[TASK on r2SCAN geometries] BAs (F-43m) with Ge on 6.25% of the As sites (2.3×10²¹ cm⁻³), periodic array of neutral dopants, at the undoped r2SCAN lattice, no spin-orbit coupling (remark: not checked against measurements): Ω_cell × rms hole–dopant matrix element M_kk′ for k and k′ 0.93 Å⁻¹ apart at 0.52 eV from the band edge = 81 eV Å³
[PBEsol on HSE06 geometries] 4H-SiC (space group P63mc), C on Si's site next to S on C's site, 4H polytype, charge +1, spin 1/2, on the hexagonal site of C and the quasi-cubic site of Si, about Cs symmetry, nucleus: C with 3 C at 1.56 to 1.58 Å, part of the defect and with the most spin: ¹³C isotropic hyperfine parameter a_iso = 65.5 MHz, b(¹³C) (where A∥ = a + 2b) = 48.8 MHz, site spin magnetisation (Voronoi-cell integration) = 0.449 electrons
[r2SCAN] zinc-blende GaAs (space group F-43m), F on As's site, charge +2, C2v symmetry, atom: the defect's F, with 2 Ga as neighbours: highest local vibrational mode (LVM) frequency with only this atom allowed to move = 222 cm^-1, second-highest vibrational wavenumber from the single-atom partial Hessian (all other atoms frozen) = 205 cm^-1, single-atom vibrational frequency in the softest direction with all other atoms frozen = 157 cm^-1, largest wavenumber from the one-atom partial Hessian (rest of the 64-site supercell frozen, one k-point) = 226 cm^-1
[HSE06] corundum (alumina), lanthanum atom occupying an aluminum lattice site paired with a germanium atom occupying an aluminum lattice site, charge 0, spin 1/2, about C1 symmetry, nucleus: O with 3 Al at 1.87 to 2.00 Å and 1 Ge at 2.15 Å, 2.15 Å from the atom with the most spin (remark: this charge is never the stable one): isotropic hyperfine parameter a for ¹⁷O = -45.9 MHz, ¹⁷O anisotropic hfi parameter (A∥ − a)/2 = -9.01 MHz, ¹⁷O quadrupolar coupling constant C_Q = 2.29 MHz, asymmetry parameter of the electric-field-gradient (EFG) tensor = 0.21, site spin magnetisation (Voronoi-cell integration) = 0.054 electrons, s-orbital spin population in the atom's PAW sphere = 0.005 electrons
[DD-PBE0] oxygen interstitial (O_i) in a-In-Ga-Zn-O with In:Ga:Zn = 3:2:1, at a site where it rests at charge 0 as a peroxide ion, with O bonded to In at 2.11 Å, In at 2.34 Å, In at 2.56 Å, and O bonded to In at 2.17 Å, In at 2.26 Å, In at 2.31 Å, Fermi level at the conduction band minimum, against ½O2 (remark: a learned potential made the glass; not checked against measurements, and a related check on crystals missed; a single hole may be bound too weakly; one site in one model; includes a lasting rearrangement of the glass): E_f (q = -1) = 0.04 eV
[BEEF-vdW + harmonic transition-state theory on rescaled rev-vdW-DF2 geometries and vibrations] F migration toward the Co/Si-terminated (110) face of CoSi₂ from just beneath it, θ_F = 9.9 nm⁻² (8 atoms/cell), least-bound atom, IS: lowest minimum at depth 2.15–4.3 Å, FS: lowest subsurface minimum at depth ≤ 2.15 Å, rest of the adlayer still adsorbed (remark: not checked against measurements; the shallow and deep sites lie at nearly one depth; the layer reconstructs the surface, and other reconstructions may be lower; a host atom moved far off its site): log₁₀ k (T = 200 °C, k in s⁻¹) = 6.3, log₁₀ k (T = 300 °C, k in s⁻¹) = 7.4, log₁₀ k (T = 400 °C, k in s⁻¹) = 8.2
[RPBE-D3//r2SCAN+rVV10] TaCl5 adsorbed on bare monoclinic HfO2(001), coverage 0.95 per nm², reacted: split into TaCl4 (on Hf and O) and Cl (on Hf), 1 Ta-Cl bond opened (remark: not checked against measurements; the surface is metastable, as it has a lower form; other products may be lower): reaction energy for chemisorption from the gas, with reaction at the surface (negative = exothermic) = -3.43 eV
[r2SCAN on r2SCAN+rVV10 geometries] a free-standing (011) film of 8 cation layers cut from polar orthorhombic (Pca21) ZrO2, polar axis c, with 1 × (NH2⁻ added on the positive face and H⁺ added on the negative face) per 38 Å² cell (remark: not checked against measurements; the bare film is only metastable): E_ads per charge pair put on the faces of the bare film by taking up NH₃ (negative if favourable) = -1.961 eV
[PBE0-D3(BJ)//ωB97X-D3(BJ)] complex between the products AlBrCl₂ and HCl of the gas-phase AlCl₃ + HBr protolysis, 2S+1 = 1 (remark: not checked against measurements): H − H(separated reactants) at 298 K = -37.0 kJ mol⁻¹
[harmonic transition-state theory on RPBE//rev-vdW-DF2] reaction MoH2(EtCp)2* → MoH2(cyclo[C(CHCH3)CHCHCHCH])(EtCp)* + H* on Mo(110) precovered with 9.1 O per nm², slab cell with a surface area of 1.75 nm² (remark: may be too fast, as any rise to the separated fragments isn't counted): log10 γ (reaction probability per gas-phase collision with the surface, no blocking by the layer, 300 °C) = -6.1
[DD-RSH-CAM] beta-Ga2O3 (space group C2/m), P on O's site, on the 4i site with 3 Ga neighbours at a mean 1.87 Å (remark: an unsure finite-size correction; the host's gap may be too wide; this method missed its lab check): transition level (7+/5+) above E_v = 1.63 eV, transition level (7+/5+) below E_c = 4.09 eV
[transition-state theory on rev-vdW-DF2] single-atom In on H-saturated diamond(111) (one H per top-layer C) (remark: the same calculation in r2SCAN+rVV10 missed its lab check on barriers; a barrier under about 0.01 eV isn't resolved; the prefactor is assumed, and may be tenfold off; only a scale, as the barrier is under 3 kT): per-path rate constant for hopping in the lowest-barrier direction at 25 °C = 5.5e+12 s⁻¹, per-path rate constant for hopping in the lowest-barrier direction at 100 °C = 7.1e+12 s⁻¹, per-path rate constant for hopping in the lowest-barrier direction at 250 °C = 1e+13 s⁻¹, per-path rate constant for hopping in the lowest-barrier direction at 400 °C = 1.3e+13 s⁻¹
[HSE06] hydrogen interstitial (H_i) in a-In-Ga-Zn-O with In:Ga:Zn = 1:1:4, mean across 5 OH sites, each with 1 In and 2 Zn next to its O, Fermi level at the bottom of the conduction band, with respect to ½H₂ (remark: a learned potential made the glass; not checked against measurements): E_f (q = +1) = -0.67 eV
[r2SCAN] F_N defect near the interface of Si₃N₄ with the polar faces of GaN, 3.2 Å from the Si₃N₄/Ga-face GaN(0001) interface (interface 1), on the GaN side (remark: one site in one model; a metastable level in HSE06; the same calculation in HSE06 missed its lab check): (+2/+1) charge transition level above the VBM of GaN = 2.06 eV, (+1/0) charge transition level above the VBM of GaN = 1.83 eV
[transition-state theory on RPBE with PBEsol's prefactor] a single Nb adatom at an A step (with a square microfacet) of Pd(111) (remark: the same calculation in r2SCAN+rVV10 missed its lab check on barriers; the adatom is metastable, as it's lower once it enters or rearranges the surface; the slab's magnetism may be an artefact): rate constant k(25 °C) per path for descent of the step by hopping = 1.1e-14 s⁻¹, rate constant k(100 °C) per path for descent of the step by hopping = 2.2e-09 s⁻¹, rate constant k(250 °C) per path for descent of the step by hopping = 0.0024 s⁻¹, rate constant k(400 °C) per path for descent of the step by hopping = 5.3 s⁻¹
[r2SCAN+rVV10] lone Au ad-atom on Mg(0001): exchange-reaction energy with a surface atom = -0.761 eV
[LAK on r2SCAN geometries] amorphous 2:1:1 indium-gallium-zinc oxide, O atom (bonded to 3 In and 1 Zn; 2.86 Å from the defect) at an O vacancy with one H 2.9 Å away (charge -1; as H on metal; the missing O was bonded to 2 In, 1 Ga and 1 Zn; the metals nearest to the vacant site are Ga at 1.6 Å, In at 1.9 Å, Zn at 2.3 Å, In at 2.3 Å and Zn at 3.0 Å) (remark: such values missed their lab check; a learned potential made the glass; it may ionize in a larger cell; metals trap two of the electrons, and in HSE06 such forms are almost never as stable as charge +1): ¹⁷O quadrupole coupling constant (C_Q) = -2.73 MHz
[HSE06 ΔSCF on r2SCAN geometries] HfSiO4 (space group I41/amd), Y on Hf's site next to a vacancy of O, charge +1, atom: O with 2 Si at 1.65 to 1.76 Å and 1 Hf at 2.29 Å, 4.2 Å from the defect (remark: such values missed their lab check): O 1s core-level binding energy shift from the defect-free crystal = 1.61 eV
[harmonic transition-state theory on optB88-vdW//rev-vdW-DF2] the reaction Pt(MeCp)(CH3)2* → Pt(CH3)2* + (MeCp)* on Si-terminated PtSi(011) (axes b < a < c) (remark: the same calculation in rev-vdW-DF2 missed its lab check on barriers): log₁₀ of the forward rate constant k_f (s⁻¹) at 200 °C = 9.8, log₁₀ of the forward rate constant k_f (s⁻¹) at 300 °C = 10.4, log₁₀ of the forward rate constant k_f (s⁻¹) at 400 °C = 10.8
[r2SCAN+rVV10] a single Ag adatom on W(110) under 3% of biaxial compression: shortest adatom–W bond length at the global-minimum site = 2.73 Å, z_ad − z_top(clean) at the lowest-energy site = 2.24 Å, q_Bader at the most stable adsorption site = -0.15 e, size of the adatom's Hirshfeld spin moment at its lowest-energy binding site = 0.00 Bohr magnetons
[HSE06] c-boron nitride, vacancy on the nitrogen sublattice paired with a magnesium atom occupying a boron lattice site, lowest-energy configuration for each charge state (remark: not checked against measurements): lowest principal value of the defect elastic dipole, q = -1, Fermi energy at the valence-band maximum (expansion positive) = 9.0 eV, middle eigenvalue of the elastic dipole tensor, charge state -1, E_F at the valence band maximum (positive for lattice expansion) = 9.0 eV, largest principal value of the elastic dipole tensor in charge state -1 with the Fermi level at the VBM (positive for lattice expansion) = 28.3 eV
[r2SCAN + one-dimensional multiphonon theory with HSE06 coupling] zincblende SiGe, iridium atom occupying a silicon lattice site, ordered alloy, total magnetic moment 1 μB for q = 0 and 0 μB for q = -1 (remark: the same atoms are lower as another defect; the spin is unsure; the carrier changes its orbital on the way; from an extrapolated curve; other routes probably dominate; such values missed their lab check badly, and real capture can be far faster): direct multiphonon-emission cross section for valence-band hole capture at 300 K, q = -1 = 1.4e-21 cm²
[rev-vdW-DF2] α-cristobalite SiO2(101) with 4.9 single silanols per nm², band of the O-H stretch of hydrogen-bonded OH bonded to Hf and Si (one mode per cell) at the reacting site before the step O-HfI3* + H2S → O-HfI2(SH)* + HI (earlier: HfI4 binds at O-H and loses I as HI), 1.6 nm² cell (remark: not checked against measurements): infrared band strength per cell for out-of-plane polarisation = 2.7 km/mol
[r2SCAN] Zr-substituted GaAs (F-43m, Ga-site dopant fraction 6.25%, dopant concentration 1.4×10²¹ cm⁻³), periodically doped with neutral impurities, r2SCAN cell parameters from before doping, excluding SOC (remark: not checked against measurements): centre energy of the second-lowest majority-spin Zr d band in the conduction band relative to E_v = 2.23 eV, second-lowest majority-spin Zr d resonant band minimum in the conduction band relative to the VBM = 1.91 eV, top of the second-lowest majority-spin Zr d level in the conduction band above the valence band edge = 2.54 eV, filling of the second-lowest majority-spin Zr d level in the conduction band = 0.0 %, Zr site projection of the second-lowest spin-majority Zr d-derived conduction-band state = 34 %
[r2SCAN+rVV10//rev-vdW-DF2] the reaction Hf(CH3)2* → Hf(CH2)(CH3)* + H* on Si-terminated HfSi(210) (axes b < c < a) (remark: the same calculation in rev-vdW-DF2 missed its lab check): activation energy (E_a) relative to the adsorbed reactant state = 1.08 eV
[r2SCAN] a-InGaO (In:Ga = 1:1), Ga atom (bonded to 5 O at 1.88 to 1.97 Å), sample 7, generated by quenching, no defect introduced (remark: such values missed their lab check; a learned potential made the glass): C_Q(⁷¹Ga) = 12.7 MHz, EFG tensor asymmetry = 0.32
[RPBE//rev-vdW-DF2] CH₃N(CH)CH₃* → N(CH₃)₂* + CH* step on Al-terminated D0₂₃ ZrAl₃(110) (remark: not checked against measurements): ΔE of reaction with adsorbates at infinite separation = -1.35 eV
[HSE06 on r2SCAN geometries] a-InZnO (In:Zn = 2:1), In atom (bonded to 5 O at 2.06 to 2.15 Å), sample 7, generated by quenching, no defect introduced (remark: such values missed their lab check, which had only other elements; a learned potential made the glass): ¹¹⁵In NQCC (C_Q) = 221 MHz
[r2SCAN+rVV10] Si(111) with one H bonded to every outermost Si atom, etch step (*Si)3SiI + I(g) → (*Si)2SiI2 + *Si• (I• breaking the Si-Si back bond), 1.15 nm² slab cell (remark: without the halogen atom's spin-orbit coupling): change in zero-point energy on adsorption, before reaction = 0 eV
[ωB97M-V/C-PCM//B3LYP-D4] the aqueous oxidation of the Ge-Si bond of GeH(SiH3)(OH)-SiH3 (a cluster model of SiGe) by H2O2 with HCl, 3 further explicit waters, etchant at 1 mol/L, its parts already together, multistep oxidation (remark: this method missed its lab check): ΔG of the reactant complex vs. separated reactants (25 °C) = 11.1 kJ mol⁻¹, Gibbs free energy of the first transition state (Si-O bond formation and 2 H transfers) relative to the separated reactants at 25 °C = 82.2 kJ mol⁻¹, Gibbs energy at 25 °C of intermediate 1 (bond not yet cleaved) with respect to the infinitely separated reactants = 66.3 kJ mol⁻¹, ΔG_TS2 relative to the free reactants (Ge-Si breaking, T = 25 °C) = 87.2 kJ mol⁻¹, Gibbs energy of the second reaction intermediate referenced to the infinitely separated reactants (after bond scission, with no group in its place, 25 °C) = 43.7 kJ mol⁻¹, Gibbs energy of the third transition state relative to the separated reactants (Ge-O forms, O-O breaks and H transfer, 25 °C) = 85.0 kJ/mol
[r2SCAN] beta-silicon nitride (space group P6₃/m), vacancy on the nitrogen sublattice paired with a carbon atom occupying a silicon lattice site, N site with Si coordination number 3 and average bond distance 1.73 Å, supercell moment 1 μB for charge +2, 0 μB for charge +1 (remark: one charge is never the lowest (negative U); one charge would lose its carrier to a band): configuration coordinate displacement ΔQ for the +2/+1 transition = 2.76 amu^½ Å, ΔR_max between charge states +2 and +1 = 0.34 Å
[RPBE-D3//r2SCAN+rVV10] SiH2I2 adsorbed on bare wurtzite ZnO(10-10), coverage 0.75 per nm², intact (remark: not checked against measurements; at best metastable, as a reacted form is lower in r2SCAN+rVV10): adsorbate binding energy E_b (more negative = stronger binding) = -0.97 eV